First-principles data

* Sr$_2$CuWO$_6$ in I4/m: HSE06 net magnetic moment 0.0 μB/atom
* YAu$_2$ in Imma: r2SCAN density 12.33 g/cm³, cohesive energy 4.49 eV/atom, states at Fermi level 0.49 per eV per atom
* TbMgIn in P-62m: PBE shear modulus 39 GPa, Young's modulus 94 GPa
* EuFe$_4$Al$_8$ in I4/mmm: r2SCAN density 5.06 g/cm³, energy above competing phases -27 meV/atom, cohesive energy 4.13 eV/atom, states at Fermi level 0.57 per eV per atom
* Li$_4$Cd$_5$Se$_4$S$_3$ in I-4m2, spin-paired calculation: r2SCAN density 4.44 g/cm³, cohesive energy 2.94 eV/atom
* Pb$_3$Bi$_2$Si$_3$O$_{12}$ in P2$_1$: r2SCAN density 7.30 g/cm³, energy above competing phases 10 meV/atom
* double perovskite barium manganese tungstate in Fm3̄m: PBE net magnetic moment 0.0 μB/atom
* Li$_2$MgZrO$_4$ in I-4m2: HSE06 calculated band gap 4.7 eV
* RuBe2 in P63/mmc: r2SCAN bulk modulus 211 GPa
* Li4AgCrCl8 in Cmmm: r2SCAN+U (remark: the magnetic order is undecided) net magnetic moment 0.2 μB/atom
* NaSrTiOsO$_6$ in C2/m: r2SCAN+U volume 12 Å³/atom
* LiMnO$_2$ in P-42$_1$m: r2SCAN+U net magnetic moment 0.0 μB/atom
* RbCr3O8 in C2/m: r2SCAN+rVV10 largest atomic moment 2.21 μB, magnetisation 0.00 T, lead of parallel spins over the best other order -11 meV per magnetic atom
* YTaN$_2$ in P6$_3$/mmc, compare: mixture: RPBE band gap in RPBE 0.00 eV
* CoO(OH) in Pnnm: r2SCAN density 5.02 g/cm³, energy above competing phases -21 meV/atom, cohesive energy 4.43 eV/atom; vs experiment: CoO(OH) (heterogenite, R-3m): density 4.931 g/cm³ (calculated from X-ray cell)
* Pb$_6$Cu$_2$Sn$_2$Se$_9$ in C2/m: r2SCAN density 7.50 g/cm³, cohesive energy 3.35 eV/atom